Calculated properties

Q: What does PET-OMAD-S (machine-learned potential) give for HfMoN2 (space group P-3m1) (+1.5% uniaxial strain along [1-100])?
A: The volume is 10.8 Å³ per atom.